Calculated properties

r2SCAN+D3(BJ) run on Ca2Rh3Mg (R-3m, #166) finished: electronic DOS in a window of about ±0.2 eV centered on the Fermi energy = 0.636 states/eV per atom
WC run on MgZnO2 (R3m, #160), biaxially strained by +2% in the (0001) plane, cell otherwise fixed finished: computed bandgap = 1.5 eV; vs experiment: Mg0.5Zn0.5O (alloy): band gap = 4.5 eV (film, metastable solid solution)
DFT-r2SCAN run on wurtsalt ZnZrN2 (P3m1, #156), (0001) in-plane biaxial strain of +1.5% finished: ε⊥ (normal to the (0001) plane) = -0.781 %
HSE06+D3(BJ) run on HfH2S2 (C2/m) finished: computed bandgap = 2.0 eV